Q: What does LAK give for WAl12 (space group Im-3) (r2SCAN structure)?
A: The mean Fermi velocity is 6.41 ×10⁵ m/s.

Task: estimate the LAK result for rhombohedral ScRh3Si7 (space group R-3c, #167) (r2SCAN-optimized geometry).
Answer: mean Fermi velocity 4.07 ×10⁵ m/s

Q: What does GGA-PBEsol give for orthorhombic YPd2Ga (space group Pnma, #62) (r²SCAN geometry, cell setting with c < b < a)?
A: The mean Fermi velocity is 4.03 ×10⁵ m/s.

Q: What does GGA-PBEsol give for hexagonal ScCuSi (space group P-62m, #189) (r2SCAN-optimized geometry)?
A: The mean Fermi velocity is 4.08 ×10⁵ m/s.

Q: What does GGA-PBEsol give for tetragonal Li2AgSn2 (space group I41/amd, #141) (r2SCAN-optimized geometry)?
A: The mean Fermi velocity is 8.43 ×10⁵ m/s.

Task: estimate the r²SCAN result for orthorhombic YNiC2 (space group Amm2, #38) (r²SCAN geometry, a < b < c setting) (remark: the lattice has imaginary phonons at 295 K in one or more functionals).
Answer: mean Fermi velocity 4.43 ×10⁵ m/s

Task: estimate the r2SCAN + spin-orbit coupling result for NbRh3 (space group Pm-3m) (r2SCAN structure).
Answer: mean Fermi velocity 6.35 ×10⁵ m/s

Task: estimate the HSE result for hexagonal LaAuSn (space group P63mc, #186) (r2SCAN-optimized geometry) (remark: its Fermi surface is small, so slight doping could change this greatly).
Answer: mean Fermi velocity 5.61 ×10⁵ m/s

Q: What does HSE give for hexagonal ZrNiGa (space group P-62m, #189) (r2SCAN-optimized geometry)?
A: The mean Fermi velocity is 5.34 ×10⁵ m/s.

Q: What does r²SCAN give for orthorhombic YCoSi2 (space group Cmcm, #63) (DFT-r2SCAN optimised structure, c_0 < a_0 < b_0)?
A: The mean Fermi velocity is 5.75 ×10⁵ m/s.

Task: estimate the HSE result for orthorhombic Au2PbP2 (space group Cmcm, #63) (r²SCAN meta-GGA geometry, axes labelled b, c, a from longest to shortest).
Answer: mean Fermi velocity 9.18 ×10⁵ m/s

Task: estimate the HSE result for A15 V3Sb (r2SCAN-optimized geometry) (remark: this method found a gap on its coarse mesh, which may be false).
Answer: mean Fermi velocity 3.36 ×10⁵ m/s